Computed values

In at the (11-22)[1-100] symmetric tilt grain boundary in hcp Ru, one solute atom per 0.95 nm²
functional: DFT-r2SCAN
remark: not checked against measurements; the host has moments that may be an artifact
segregation energy to the free surface, referenced to a substitutional solute in bulk Ru, most favourable site on either fracture surface (negative favours segregation): -2.73 eV

palladium at the coincidence-lattice interface of ruthenium (0001) with the nitrogen-terminated (111) face of TiN, one solute atom per 1.01 nm², matched at 16:13 surface cells, rotated by 13.9°, TiN strained by 0.3% and 0.3%
functional: DFT-r2SCAN
remark: not checked against measurements; an idealized interface, with no sites tried inside the TiN
E$_{seg}$^FS, solute from a bulk substitutional site in Ru to the Ru fracture surface (negative = binding): -0.81 eV

Nb at the coincidence interface of Ru(0001) with bcc Ta(110), one solute atom per 0.76 nm², matched at 6:5 surface cells, rotated by 19.5°, Ta strained by 0.2% and -1.8%
functional: DFT-r2SCAN
remark: not checked against measurements; an idealized interface, with no sites tried inside the Ta; the conductor would break within itself first
E$_{seg}$^FS, solute from a bulk substitutional site in Ru to the Ru fracture surface (negative = binding): -0.45 eV